First-principles data

Ta3TiC4 (space group R-3m), (11-20) facet, 6.2-Å-thick slab by HSE06 hybrid DFT (remark: doubtful: it includes the strain energy of another functional's geometry) => surface formation energy 3.77 J m⁻²
HfNbSn (space group I4/mmm), (001) facet, 15.2-Å-thick slab by PET-OMAD-S (machine-learned potential) => surface formation energy 1.03 J m⁻²
Hf2As (space group P-62m), (10-10) facet, 18.7-Å-thick slab by PET-OMAD-S (machine-learned potential) => surface formation energy 1.52 J m⁻²
CaCo4In6 (space group I-42m), (001) surface, 9.5 Å film by HSE06 hybrid DFT (remark: doubtful: it includes the strain energy of another functional's geometry) => surface formation energy 1.08 J m⁻²
Pd3Te2 (space group R32), (0001) facet, 7.9-Å-thick slab by HSE06 hybrid DFT (remark: doubtful: it includes the strain energy of another functional's geometry) => surface formation energy 1.09 J m⁻²
ZnHfN2 (space group R-3m), (10-10) facet, 9.5-Å-thick slab by r2SCAN meta-GGA => surface formation energy 2.23 J m⁻²
Nb3WMo2 (space group Imma), (001) facet, 20.3-Å-thick slab by r2SCAN meta-GGA => surface formation energy 2.84 J m⁻²
Sc6SiTe5 (space group C2/m), (010) facet, 18.3-Å-thick slab by DFT (PBEsol) => surface formation energy 0.69 J m⁻²
Ca2AuGa (space group P4/mmm), (110) facet, 5.0-Å-thick slab by mBEEF (remark: doubtful: it includes the strain energy of another functional's geometry) => surface formation energy 0.62 J m⁻²
Hg3STe2 (space group Cmc21), (100) surface, 20.0 Å film by SG4 (remark: doubtful: it includes the strain energy of another functional's geometry) => surface formation energy 0.12 J m⁻²
CdSn5Se6 (space group C2/m), (010) facet, 18.8-Å-thick slab by TM (remark: doubtful: it includes the strain energy of another functional's geometry) => surface formation energy 0.41 J m⁻²
Li5CuO4 (space group C2/m), (100) facet, 8.9-Å-thick slab by HSE06 hybrid DFT => surface formation energy 1.50 J m⁻²
PdAuIn2 (space group Fm-3m), (110) facet, 11.7-Å-thick slab by TM (remark: doubtful: it includes the strain energy of another functional's geometry) => surface formation energy 0.92 J m⁻²
Ti3Pt5 (space group P4/mmm), (110) facet, 9.3-Å-thick slab by r2SCAN meta-GGA => surface formation energy 1.62 J m⁻²
CoNi5 (space group P-6m2), (11-20) facet, 6.1-Å-thick slab by r2SCAN meta-GGA => surface formation energy 2.48 J m⁻²
Y2FeNiGe4 (space group Amm2), (010) facet, 6.1-Å-thick slab by MACE-MPA-0 (machine-learned potential) (remark: doubtful: the cells may differ in a second way, such as a distortion that only some of them made, so their differences needn't come from the stated change) => surface formation energy 1.19 J m⁻²